Calculated properties

ωB97X-D3(BJ) gives gaseous Ir(EtCp)(C2H4)2⁻ (doublet, anion of: (ethylcyclopentadienyl)bis(ethylene)iridium) (remark: the ion is at best metastable) a net Hirshfeld charge on the Ir atom of 0.17 e, a Hirshfeld partial charge on the C5H4Et ligand of -0.50 e, a least positive Hirshfeld charge on one ethylene ligand of -0.34 e, a most positive Hirshfeld charge on one ethylene ligand of -0.33 e, a Hirshfeld Nα − Nβ for the Ir atom of 0.53 and a Hirshfeld spin population on the ethylcyclopentadienyl ligand of 0.28. ωB97X-D3(BJ) gives gaseous IrCp(NH3)⁻ (doublet, rearranged, anion of: ammine(cyclopentadienyl)iridium) a net Hirshfeld charge on the Ir atom of -0.37 e and a Hirshfeld Nα − Nβ for the Ir atom of 0.93. ωB97X-D3(BJ) predicts that gaseous Ir(PF3)4⁺ (singlet, cation of: tetrakis(trifluorophosphine)iridium) has a net Hirshfeld charge on the Ir atom of -0.19 e and a Hirshfeld charge on each trifluorophosphine ligand of 0.30 e. ωB97X-D3(BJ) gives gaseous Ir(Me-amd)(CO)2⁻ (doublet, anion of: dicarbonyl(N,N'-dimethylacetamidinato)iridium) a net Hirshfeld charge on the Ir atom of -0.05 e, a Hirshfeld charge on the N,N'-dimethylacetamidinato ligand of -0.37 e, a Hirshfeld charge on each CO ligand of -0.29 e, a Hirshfeld Nα − Nβ for the Ir atom of 0.33, a Hirshfeld spin population on the N,N'-dimethylacetamidinato ligand of 0.15 and a sum of the C and O Hirshfeld spin populations in each carbonyl ligand of 0.26. ωB97X-D3(BJ) gives gaseous Ir(CO)(CNMe)⁻ (singlet, anion of: carbonyl(methyl isocyanide)iridium) a net Hirshfeld charge on the Ir atom of -0.29 e, a CO ligand charge (Hirshfeld) of -0.34 e and a Hirshfeld charge on the methyl isocyanide ligand of -0.37 e. ωB97X-D3(BJ) predicts that gaseous IrCl(CO)3⁺ (doublet, cation of: tricarbonylchloroiridium) has a net Hirshfeld charge on the Ir atom of 0.32 e, a net Hirshfeld charge on the Cl atom of -0.04 e, a least positive Hirshfeld partial charge among the CO ligands of 0.21 e, a maximum Hirshfeld ligand charge q_max(CO) of 0.25 e, a Hirshfeld Nα − Nβ for the Ir atom of 0.77 and a Hirshfeld Nα − Nβ for the Cl atom of 0.19.